grain-boundary Ta in fcc Cu (Σ9 asymmetric tilt, planes (111)/(-1-15), axis [1-10]), areal solute density 1/1.00 nm⁻²
functional: DFT-r2SCAN
remark: not checked against measurements
FS segregation energy with the solute staying at the site exposed by cleavage, substitutional site in bulk Cu as zero (negative = bound): 0.44 eV

Cu(111)/bcc Ta(110) CSL heterointerface containing V, interfacial solute density of one atom per 0.78 nm², 14:10 surface cells in coincidence at 10.2°, tantalum layer strained by 3.1% and -2.7%
functional: DFT-r2SCAN
remark: not checked against measurements; an idealized interface, with no sites tried inside the Ta; the conductor would break within itself first
E(solute on Ta fracture surface) − E(substitutional solute in bulk Cu): -0.10 eV

Ni at the coincidence interface of Cu(111) with N-terminated wurtzite AlN(000-1), one solute atom per 0.72 nm², matched at 13:9 surface cells, rotated by 13.9°, AlN strained by -2.2% and -2.2%
functional: DFT-r2SCAN
remark: not checked against measurements; an idealized interface, with no sites tried inside the AlN; the cell's two interfaces act on each other across the thin layer; the conductor would break within itself first; the fracture surfaces are metastable
free-surface segregation energy of a solute from a substitutional site in bulk Cu to the Cu fracture surface (negative if bound): -0.02 eV

interfacial Ni in the coincidence cell of Cu(111) on Ta-terminated trigonal Ta2N(0001), solute coverage 1 atom per 0.72 nm², 13:9 coincidence cell, 13.9° rotation, Ta2N strained -1.2% and -1.2%
functional: DFT-r2SCAN
remark: not checked against measurements; an idealized interface, with no sites tried inside the Ta2N; the conductor would break within itself first
free-surface segregation energy of a solute from a substitutional site in bulk Cu to the Ta2N fracture surface (negative if bound): -0.12 eV

La segregant at the N-terminated Cu(111)/TiN(111) coincidence interface, solute coverage 1 atom per 0.66 nm², 4:3 coincidence cell, 30° rotation, TiN strained -2.4% and -2.4%
functional: DFT-r2SCAN
remark: not checked against measurements; an idealized interface, with no sites tried inside the TiN; may depend strongly on the coverage; the two sides sheared, so it depends on the coverage
free-surface segregation energy of a solute from a substitutional site in bulk Cu to the TiN fracture surface (negative if bound): -7.45 eV

Mn at the coincidence interface of Cu(111) with two sheets of 2H-MoS2, one solute atom per 1.04 nm², matched at 19:12 surface cells, rotated by 6.6°, MoS2 strained by -0.2% and -0.2%
functional: r2SCAN+rVV10
remark: not checked against measurements; an idealized interface, with no sites tried inside the MoS2; includes a transfer of charge that parted faces wouldn't have
free-surface segregation energy of a solute from a substitutional site in bulk Cu to the MoS2 fracture surface (negative if bound): 2.28 eV

La solute atom at a CSL interface of Cu(111) and Ru(0001), interfacial solute density of one atom per 0.72 nm², 13:12 surface cells in coincidence at 16.1°, ruthenium layer strained by -2.7% and -2.7%
functional: DFT-r2SCAN
remark: not checked against measurements; an idealized interface, with no sites tried inside the Ru; the conductor would break within itself first
free-surface segregation energy of a solute from a substitutional site in bulk Cu to the Cu fracture surface (negative if bound): -3.26 eV